- amorphous indium gallium zinc oxide with an atomic ratio of In:Ga:Zn = 2:1:1, H atom (of a hydroxyl; nearest O at 0.997 and 1.78 Å; its O has In at 2.10 Å (which has 5 O), In at 2.17 Å (5 O), In at 2.27 Å (6 O)) at interstitial H (charge +1; as a hydroxyl; nearest metals In at 2.4 Å, In at 2.5 Å, Ga at 2.6 Å, In at 2.8 Å and In at 3.0 Å): r2SCAN meta-GGA (remark: such values missed their lab check, which had only other elements; a learned potential made the glass) ²H quadrupole coupling C_Q (eQV_zz/h) 0.201 MHz, electric field gradient asymmetry parameter 0.10
- single gas-phase pair of neutral Al and As atoms, projectile: As, target: Al at rest, energy: lab frame, scattering: classical, potential: repulsive part, state: lowest found: scalar-relativistic r²SCAN (remark: not checked against measurements) −(1/N)(dE/dx)_n at E = 378 eV 464 eV Å², −(1/N)(dE/dx)_n at E = 1133 eV 807 eV Å², −(1/N)(dE/dx)_n at E = 3777 eV 1360 eV Å², −(1/N)(dE/dx)_n at E = 11330 eV 1880 eV Å²
- gas-phase dissociative electron attachment e⁻ + tBuF → CH3CFCH3⁻ + CH3, parent molecule: tert-butyl fluoride: B2GP-PLYP-D3(BJ)//ωB97X-D3(BJ) (remark: not checked against measurements) 0 K thermochemical threshold energy 3.64 eV
- elementary step PF2* + * → PF* + F* on CoSi2(111) with Si termination: RPBE//rev-vdW-DF2 barrier height from the adsorbed reactant to the transition state 0.62 eV
- amorphous InGaZnO4, Zn atom (with a share of the trapped electrons; neighbours O at 1.99, 2.02, 2.04 and 2.19 Å; nearest metal In at 2.73 Å; 2.15 Å from the defect) at an O vacancy (charge 0; the missing O was bonded to 2 In, 1 Ga and 1 Zn; nearest metals In at 2.1 Å, Zn at 2.2 Å, In at 2.3 Å, Ga at 2.4 Å and Zn at 3.3 Å): LAK ΔSCF on r²SCAN geometries (remark: not checked against measurements; a learned potential made the glass) Zn 2p core-level shift (CLS) from the mean Zn binding energy in the pristine film -0.32 eV
- a-Al2O3/(-201) β-Ga2O3 heterostructure, Ga atom (bonded to 4 O at 1.83 to 1.92 Å; 0.4 Å into the β-Ga2O3 from the interface) in a stack: HSE06 ΔSCF (remark: atoms' shifts narrowly missed their lab check; one small model of the interface; the glass has partly ordered) Ga 2p photoemission peak shift on the binding-energy scale, measured from the mean position inside the β-Ga2O3 0.24 eV
- amorphous indium gallium zinc oxide with an atomic ratio of In:Ga:Zn = 1:3:6, Zn atom (neighbours O at 1.92, 1.98, 2.15, 2.22 and 2.30 Å; nearest metal Ga at 2.80 Å; 3.67 Å from the defect) at interstitial H (charge +1; as a hydroxyl; nearest metals Zn at 2.4 Å, Ga at 2.4 Å, Ga at 2.5 Å, Ga at 2.5 Å and Zn at 2.6 Å): r2SCAN meta-GGA (remark: such values missed their lab check; a learned potential made the glass; includes a lasting rearrangement of the glass) ⁶⁷Zn quadrupole coupling C_Q (eQV_zz/h) 17.3 MHz, electric field gradient asymmetry parameter 0.58
- Al-terminated θ-CuAl2(110) under a thin melt-quenched SiC layer, layer of 44 atoms per nm², mean of 2 samples, cut with its top layer 1.35 Å above the next (Al) layer, termination variant 1, 163 Å² surface cell: r2SCAN meta-GGA (remark: a learned potential made the layer) d(Al–C), mean over bonds between added atoms and substrate 2.08 Å, d(Al–Si), mean over bonds between added atoms and substrate 2.65 Å
- O-vacancy defect near the interface of an amorphous ZrO2 film on amorphous Al2O3, z = 0.6 Å into a-ZrO2 (z = 0 at interface 2), bonding neighbors: 1 Al, 3 Zr: HISS (remark: one site in one model; a nearby site is lower; a lower state of another sort isn't counted; a lower structure may be missing; the same calculation in HSE06 missed its lab check) effective electron correlation energy, U_eff, of the defect in charge state +1 -0.05 eV
- [WO2(OH)2(H2O)2]⁰(aq), distorted octahedral singlet complex: ωB97M-V/SMD//B3LYP-D4 with no outer waters HOMO energy -10.735 eV, LUMO energy (may be a diffuse state) 0.649 eV, solvation energy ΔE_solv in implicit solvent -199.1 kJ/mol, dipole moment 15.81 D
- Zn and Hf co-doped wurtzite GaN (16.7% and 16.7% of cation sites, respectively), (0001) film, +2% epitaxial strain, one Ga32Zn8Hf8N48 SQS supercell: r²SCAN+rVV10 average Z*_Born(Ga) for directions perpendicular to c 2.74 e, mean Born effective charge of gallium parallel to the c axis 2.84 e, average Z*_Born(Zn) for directions perpendicular to c 1.96 e, mean Born effective charge of zinc parallel to the c axis 2.05 e, average Z*_Born(Hf) for directions perpendicular to c 3.55 e, mean Born effective charge of hafnium parallel to the c axis 4.29 e
- AlAs (aluminum arsenide), antisite arsenic on the aluminum sublattice (As_Al), charge +2, atom: As with 4 As at 2.48 Å, part of the defect: r²SCAN ΔSCF (remark: such values missed their lab check) As 3d BE shift due to initial-state effects, relative to the perfect lattice 3.35 eV